Simulation summary

| crystal | system | theory | remark | result |
|---|---|---|---|---|
| pristine Ru(0001) | MoO2Cl2 adsorbed on a full inhibitor layer of bis(dimethylamino)dimethylsilane (bound by SiMe2(NMe2)2 → SiC6H17N2* + ½ H2; 1.9 per nm²), less one molecule per cell,, in-plane cell area 1.57 nm², pressure of the gas 10 Pa | transition-state theory on r2SCAN+rVV10 | not checked against measurements; with estimated vibrations | log₁₀ of the equilibrium fractional surface coverage of the undissociated molecule at 400 °C, reactions excluded 0.0 |
| bare W(110) versus amorphous Si3N4 with 4.3 NH2 and 4.3 NH per nm² | initial uptake of tetrakis(ethylmethylamido)hafnium with no inhibitor, at 10 Pa precursor | transition-state theory on optB88-vdW//r2SCAN+rVV10 (no better than guessing on published processes) | r2SCAN+rVV10 missed its lab check on sticking probabilities; first steps on ideal surfaces, not a film's selectivity; one patch of a glass that a learned potential made; the slab has a lower form; this approach missed its lab check on selectivity; uptake on W(110) may be too high | orders of magnitude by which uptake on W(110) is faster than on Si3N4 at 150 °C 0.0; orders of magnitude by which uptake on W(110) is faster than on Si3N4 at 250 °C 0.3; orders of magnitude by which uptake on W(110) is faster than on Si3N4 at 350 °C 1.3 |
| porous organosilicate glass (SiCOH) with two methyl groups to three Si (modelled as Si27C18O45H54) | reaction Si-CH3 + HF → Si-F + CH4 of one molecule with one Si-CH3 bond, at one 1.84 Å bond picked for a low transition state, with the attacked Si bonded to O at 1.62, O at 1.62, O at 1.63 and C at 1.84 Å, and the leaving C to H at 1.09, H at 1.10, H at 1.10 and Si at 1.84 Å at angles of 110°, 111° and 111° to the bond, with the molecule beside it, before it reacts | r2SCAN+rVV10 | the glass is a bond-switching model | net Bader charge of the silicon atom under attack 3.15 e; Bader charge on the leaving C atom -0.81 e; Bader effective charge of the F atom originating from the molecule -0.81 e; partial charge (Bader) on the transferred H 0.76 e |
| tetragonal (P42/nmc) HfO2 with Al on 12.5% of the cation sites, Ce on 6.25% of the cation sites and compensating vacancies on 3.12% of the O sites | stress-free, one quasi-random Hf26Al4Ce2O62 cell | r2SCAN+rVV10 | the tetragonal cell is distorted, and is tetragonal only on average | effective coordination number of oxygen 3.1; mean bond distance of O to its bonded neighbours 2.083 Å |